First-principles data

Task: estimate the DFT (PBEsol) result for Ca12Si3O16(OH)4 (P4/n).
Answer: cell volume per atom 12.0 Å³/atom

Q: What does r2SCAN+rVV10 give for Ag2SiS3 (C2/m)?
A: The rigidity modulus is 10 GPa and the modulus of elasticity is 28 GPa.

Task: estimate the r2SCAN+rVV10 result for CsYTe2 (cesium yttrium telluride) (P6_3/mmc).
Answer: crystallographic density Dx 5.11 g cm⁻³, ΔE vs. competing phases -89 meV per atom and cohesive energy 4.21 eV atom⁻¹

Q: What does r2SCAN+rVV10 give for the point defect V_In^{×} in Li2In4GaAlSb4Te4 (P-42m)?
A: The ΔM_tot per vacancy is 0.00 μB.